{"compound": "theta-CuGa2", "space_group": "P4/mmm, #123", "system": "spin-orbit: if heavy", "method": "r2SCAN meta-GGA", "minimum over directions of the phonon-limited resistivity ρ at room temperature (r2SCAN, with SOC correction if any) [micro-ohm cm]": 6.56, "r2SCAN electrical resistivity anisotropy ratio (max/min, including any SOC correction)": 1.45, "electrical resistivity due to phonon scattering at 77 K in the Ziman approximation, using r2SCAN with any correction for spin-orbit interaction [micro-ohm cm]": 1.30, "phonon-limited TCR at room temperature (r2SCAN, including any SOC correction) [% per K]": 0.354, "r2SCAN Drude scattering time τ of electrons at room temperature, including any SOC correction [fs]": 10.7, "ωp (r2SCAN + SOC correction, if any) [eV]": 7.91}
{"compound": "ScZrTiB6", "space_group": "P-6m2, #187", "system": "spin-orbit: if heavy", "method": "r2SCAN meta-GGA", "minimum over directions of the phonon-limited resistivity ρ at room temperature (r2SCAN, with SOC correction if any) [micro-ohm cm]": 6.71, "r2SCAN electrical resistivity anisotropy ratio (max/min, including any SOC correction)": 1.26, "electrical resistivity due to phonon scattering at 77 K in the Ziman approximation, using r2SCAN with any correction for spin-orbit interaction [micro-ohm cm]": 0.25, "phonon-limited TCR at room temperature (r2SCAN, including any SOC correction) [% per K]": 0.530, "r2SCAN Drude scattering time τ of electrons at room temperature, including any SOC correction [fs]": 26.8, "ωp (r2SCAN + SOC correction, if any) [eV]": 5.04}
{"compound": "BaGaC3", "space_group": "P6/mmm", "system": "spin-orbit: if heavy", "method": "r2SCAN meta-GGA", "minimum over directions of the phonon-limited resistivity ρ at room temperature (r2SCAN, with SOC correction if any) [micro-ohm cm]": 21.93, "r2SCAN electrical resistivity anisotropy ratio (max/min, including any SOC correction)": 4.65, "electrical resistivity due to phonon scattering at 77 K in the Ziman approximation, using r2SCAN with any correction for spin-orbit interaction [micro-ohm cm]": 5.74, "phonon-limited TCR at room temperature (r2SCAN, including any SOC correction) [% per K]": 0.378, "r2SCAN Drude scattering time τ of electrons at room temperature, including any SOC correction [fs]": 11.5, "ωp (r2SCAN + SOC correction, if any) [eV]": 3.78}
{"compound": "Ti3AlN", "space_group": "Cmcm, #63", "system": "spin-orbit: if heavy", "method": "r2SCAN meta-GGA", "minimum over directions of the phonon-limited resistivity ρ at room temperature (r2SCAN, with SOC correction if any) [micro-ohm cm]": 14.68, "r2SCAN electrical resistivity anisotropy ratio (max/min, including any SOC correction)": 6.64, "resistivity due to phonon scattering at 77 K, calculated with Ziman's formula [micro-ohm cm]": 2.46, "phonon-limited TCR at room temperature (r2SCAN, including any SOC correction) [% per K]": 0.420, "r2SCAN Drude scattering time τ of electrons at room temperature, including any SOC correction [fs]": 13.0, "ωp (r2SCAN + SOC correction, if any) [eV]": 3.53}
{"compound": "Sc3CoC4", "space_group": "Immm, #71", "system": "spin-orbit: if heavy", "method": "r2SCAN meta-GGA", "minimum over directions of the phonon-limited resistivity ρ at room temperature (r2SCAN, with SOC correction if any) [micro-ohm cm]": 24.70, "r2SCAN electrical resistivity anisotropy ratio (max/min, including any SOC correction)": 7.63, "electrical resistivity due to phonon scattering at 77 K in the Ziman approximation, using r2SCAN with any correction for spin-orbit interaction [micro-ohm cm]": 3.16, "phonon-limited TCR at room temperature (r2SCAN, including any SOC correction) [% per K]": 0.454, "r2SCAN Drude scattering time τ of electrons at room temperature, including any SOC correction [fs]": 11.8, "ωp (r2SCAN + SOC correction, if any) [eV]": 3.18}
{"compound": "Ba3Nb4O12", "space_group": "Im-3m, #229", "system": "spin-orbit: if heavy", "method": "r2SCAN meta-GGA", "minimum over directions of the phonon-limited resistivity ρ at room temperature (r2SCAN, with SOC correction if any) [micro-ohm cm]": 18.99, "r2SCAN electrical resistivity anisotropy ratio (max/min, including any SOC correction)": 1.00, "resistivity due to phonon scattering at 77 K, calculated with Ziman's formula [micro-ohm cm]": 0.89, "phonon-limited TCR at room temperature (r2SCAN, including any SOC correction) [% per K]": 0.494, "r2SCAN Drude scattering time τ of electrons at room temperature, including any SOC correction [fs]": 19.9, "ωp (r2SCAN + SOC correction, if any) [eV]": 3.60}
{"compound": "NiAlSi", "space_group": "P4/nmm, #129", "system": "spin-orbit: if heavy", "method": "r2SCAN meta-GGA", "minimum over directions of the phonon-limited resistivity ρ at room temperature (r2SCAN, with SOC correction if any) [micro-ohm cm]": 8.09, "r2SCAN electrical resistivity anisotropy ratio (max/min, including any SOC correction)": 1.58, "electrical resistivity due to phonon scattering at 77 K in the Ziman approximation, using r2SCAN with any correction for spin-orbit interaction [micro-ohm cm]": 0.95, "phonon-limited TCR at room temperature (r2SCAN, including any SOC correction) [% per K]": 0.401, "r2SCAN Drude scattering time τ of electrons at room temperature, including any SOC correction [fs]": 11.1, "ωp (r2SCAN + SOC correction, if any) [eV]": 6.93}
{"compound": "Sc2SiSe", "space_group": "Cmcm, #63", "system": "spin-orbit: if heavy", "method": "r2SCAN meta-GGA", "minimum over directions of the phonon-limited resistivity ρ at room temperature (r2SCAN, with SOC correction if any) [micro-ohm cm]": 21.30, "r2SCAN electrical resistivity anisotropy ratio (max/min, including any SOC correction)": 3.32, "resistivity due to phonon scattering at 77 K, calculated with Ziman's formula [micro-ohm cm]": 3.68, "phonon-limited TCR at room temperature (r2SCAN, including any SOC correction) [% per K]": 0.387, "r2SCAN Drude scattering time τ of electrons at room temperature, including any SOC correction [fs]": 16.3, "ωp (r2SCAN + SOC correction, if any) [eV]": 3.00}
{"compound": "CsCl-type ruthenium monosilicide", "space_group": "Pm-3m, #221", "method": "r2SCAN meta-GGA", "minimum over directions of the phonon-limited resistivity ρ at room temperature (r2SCAN, with SOC correction if any) [micro-ohm cm]": 4.55}
{"compound": "Mg2Ni3Ge", "space_group": "P6_3/mmc, #194", "system": "spin-orbit: if heavy", "method": "r2SCAN meta-GGA", "minimum over directions of the phonon-limited resistivity ρ at room temperature (r2SCAN, with SOC correction if any) [micro-ohm cm]": 8.02, "r2SCAN electrical resistivity anisotropy ratio (max/min, including any SOC correction)": 2.55, "electrical resistivity due to phonon scattering at 77 K in the Ziman approximation, using r2SCAN with any correction for spin-orbit interaction [micro-ohm cm]": 1.63, "phonon-limited TCR at room temperature (r2SCAN, including any SOC correction) [% per K]": 0.378, "electron momentum relaxation time at room temperature (Drude model) [fs]": 28.8, "ħω_p (r²SCAN) [eV]": 3.55}
{"compound": "CoCuAl3", "space_group": "P-3m1, #164", "method": "r2SCAN meta-GGA", "minimum over directions of the phonon-limited resistivity ρ at room temperature (r2SCAN, with SOC correction if any) [micro-ohm cm]": 5.71}
{"compound": "Y2CoAl8", "space_group": "P4/mmm, #123", "system": "spin-orbit: if heavy", "method": "r2SCAN meta-GGA", "minimum over directions of the phonon-limited resistivity ρ at room temperature (r2SCAN, with SOC correction if any) [micro-ohm cm]": 9.83, "r2SCAN electrical resistivity anisotropy ratio (max/min, including any SOC correction)": 3.62, "electrical resistivity due to phonon scattering at 77 K in the Ziman approximation, using r2SCAN with any correction for spin-orbit interaction [micro-ohm cm]": 1.32, "phonon-limited TCR at room temperature (r2SCAN, including any SOC correction) [% per K]": 0.390, "r2SCAN Drude scattering time τ of electrons at room temperature, including any SOC correction [fs]": 18.5, "ωp (r2SCAN + SOC correction, if any) [eV]": 4.52}
{"compound": "Na4Pd2O", "space_group": "Pmma, #51", "method": "r2SCAN meta-GGA", "minimum over directions of the phonon-limited resistivity ρ at room temperature (r2SCAN, with SOC correction if any) [micro-ohm cm]": 7.83}
{"compound": "NiCo2Se4", "space_group": "Fd-3m, #227", "system": "spin-orbit: if heavy", "method": "r2SCAN meta-GGA", "minimum over directions of the phonon-limited resistivity ρ at room temperature (r2SCAN, with SOC correction if any) [micro-ohm cm]": 45.85, "r2SCAN electrical resistivity anisotropy ratio (max/min, including any SOC correction)": 1.00, "electrical resistivity due to phonon scattering at 77 K in the Ziman approximation, using r2SCAN with any correction for spin-orbit interaction [micro-ohm cm]": 5.95, "phonon-limited TCR at room temperature (r2SCAN, including any SOC correction) [% per K]": 0.376, "electron momentum relaxation time at room temperature (Drude model) [fs]": 18.1, "ħω_p (r²SCAN) [eV]": 2.43}
{"compound": "Mg4In3H2", "space_group": "I4/mmm, #139", "system": "spin-orbit: if heavy", "method": "r2SCAN meta-GGA", "minimum over directions of the phonon-limited resistivity ρ at room temperature (r2SCAN, with SOC correction if any) [micro-ohm cm]": 6.86, "r2SCAN electrical resistivity anisotropy ratio (max/min, including any SOC correction)": 5.81, "electrical resistivity due to phonon scattering at 77 K in the Ziman approximation, using r2SCAN with any correction for spin-orbit interaction [micro-ohm cm]": 1.86, "phonon-limited TCR at room temperature (r2SCAN, including any SOC correction) [% per K]": 0.358, "r2SCAN Drude scattering time τ of electrons at room temperature, including any SOC correction [fs]": 9.7, "ωp (r2SCAN + SOC correction, if any) [eV]": 7.31}
{"compound": "osbornite (titanium mononitride)", "system": "spin-orbit: if heavy", "method": "r2SCAN meta-GGA", "minimum over directions of the phonon-limited resistivity ρ at room temperature (r2SCAN, with SOC correction if any) [micro-ohm cm]": 16.48, "r2SCAN electrical resistivity anisotropy ratio (max/min, including any SOC correction)": 1.00, "electrical resistivity due to phonon scattering at 77 K in the Ziman approximation, using r2SCAN with any correction for spin-orbit interaction [micro-ohm cm]": 1.19, "phonon-limited TCR at room temperature (r2SCAN, including any SOC correction) [% per K]": 0.435, "r2SCAN Drude scattering time τ of electrons at room temperature, including any SOC correction [fs]": 4.8, "ωp (r2SCAN + SOC correction, if any) [eV]": 7.86}
{"compound": "ScMg4Al3B16", "space_group": "P6/mmm", "system": "spin-orbit: if heavy", "method": "r2SCAN meta-GGA", "minimum over directions of the phonon-limited resistivity ρ at room temperature (r2SCAN, with SOC correction if any) [micro-ohm cm]": 5.26, "r2SCAN electrical resistivity anisotropy ratio (max/min, including any SOC correction)": 3.99, "resistivity due to phonon scattering at 77 K, calculated with Ziman's formula [micro-ohm cm]": 0.19, "phonon-limited TCR at room temperature (r2SCAN, including any SOC correction) [% per K]": 0.595, "r2SCAN Drude scattering time τ of electrons at room temperature, including any SOC correction [fs]": 26.8, "ωp (r2SCAN + SOC correction, if any) [eV]": 5.11}
{"compound": "Li2PdSi", "space_group": "P4_2/mmc, #131", "method": "r2SCAN meta-GGA", "minimum over directions of the phonon-limited resistivity ρ at room temperature (r2SCAN, with SOC correction if any) [micro-ohm cm]": 11.87}
{"compound": "Nb2GaC MAX phase", "space_group": "P63/mmc", "system": "spin-orbit: if heavy", "method": "r2SCAN meta-GGA", "minimum over directions of the phonon-limited resistivity ρ at room temperature (r2SCAN, with SOC correction if any) [micro-ohm cm]": 18.55, "r2SCAN electrical resistivity anisotropy ratio (max/min, including any SOC correction)": 2.77, "electrical resistivity due to phonon scattering at 77 K in the Ziman approximation, using r2SCAN with any correction for spin-orbit interaction [micro-ohm cm]": 2.91, "phonon-limited TCR at room temperature (r2SCAN, including any SOC correction) [% per K]": 0.400, "r2SCAN Drude scattering time τ of electrons at room temperature, including any SOC correction [fs]": 9.9, "ωp (r2SCAN + SOC correction, if any) [eV]": 4.58}
{"compound": "MoRu3Si4", "space_group": "R3", "system": "spin-orbit: if heavy", "method": "r2SCAN meta-GGA", "minimum over directions of the phonon-limited resistivity ρ at room temperature (r2SCAN, with SOC correction if any) [micro-ohm cm]": 102.71, "r2SCAN electrical resistivity anisotropy ratio (max/min, including any SOC correction)": 1.10, "electrical resistivity due to phonon scattering at 77 K in the Ziman approximation, using r2SCAN with any correction for spin-orbit interaction [micro-ohm cm]": 14.32, "phonon-limited TCR at room temperature (r2SCAN, including any SOC correction) [% per K]": 0.380, "r2SCAN Drude scattering time τ of electrons at room temperature, including any SOC correction [fs]": 7.6, "ωp (r2SCAN + SOC correction, if any) [eV]": 2.42}
{"compound": "Sc3As2S", "space_group": "P6_3/mmc, #194", "system": "spin-orbit: if heavy", "method": "r2SCAN meta-GGA", "minimum over directions of the phonon-limited resistivity ρ at room temperature (r2SCAN, with SOC correction if any) [micro-ohm cm]": 18.21, "r2SCAN electrical resistivity anisotropy ratio (max/min, including any SOC correction)": 4.30, "electrical resistivity due to phonon scattering at 77 K in the Ziman approximation, using r2SCAN with any correction for spin-orbit interaction [micro-ohm cm]": 2.44, "phonon-limited TCR at room temperature (r2SCAN, including any SOC correction) [% per K]": 0.389, "r2SCAN Drude scattering time τ of electrons at room temperature, including any SOC correction [fs]": 18.8, "ħω_p (r²SCAN) [eV]": 3.26}
{"compound": "LiCa2Mg3", "space_group": "R-3m, #166", "method": "r2SCAN meta-GGA", "minimum over directions of the phonon-limited resistivity ρ at room temperature (r2SCAN, with SOC correction if any) [micro-ohm cm]": 8.21, "density × phonon-limited electrical resistivity at room temperature [μΩ cm g/cm³]": 14.7}
{"compound": "ScTiRuRh", "space_group": "F-43m, #216", "system": "spin-orbit: if heavy", "method": "r2SCAN meta-GGA", "minimum over directions of the phonon-limited resistivity ρ at room temperature (r2SCAN, with SOC correction if any) [micro-ohm cm]": 19.20, "r2SCAN electrical resistivity anisotropy ratio (max/min, including any SOC correction)": 1.00, "electrical resistivity due to phonon scattering at 77 K in the Ziman approximation, using r2SCAN with any correction for spin-orbit interaction [micro-ohm cm]": 2.48, "phonon-limited TCR at room temperature (r2SCAN, including any SOC correction) [% per K]": 0.373, "r2SCAN Drude scattering time τ of electrons at room temperature, including any SOC correction [fs]": 41.7, "ωp (r2SCAN + SOC correction, if any) [eV]": 2.47}
{"compound": "Na13Sc2As3", "space_group": "P-3m1, #164", "system": "spin-orbit: if heavy", "method": "r2SCAN meta-GGA", "minimum over directions of the phonon-limited resistivity ρ at room temperature (r2SCAN, with SOC correction if any) [micro-ohm cm]": 6.33, "r2SCAN electrical resistivity anisotropy ratio (max/min, including any SOC correction)": 15.52, "electrical resistivity due to phonon scattering at 77 K in the Ziman approximation, using r2SCAN with any correction for spin-orbit interaction [micro-ohm cm]": 1.81, "phonon-limited TCR at room temperature (r2SCAN, including any SOC correction) [% per K]": 0.348, "electron momentum relaxation time at room temperature (Drude model) [fs]": 30.9, "ħω_p (r²SCAN) [eV]": 4.15}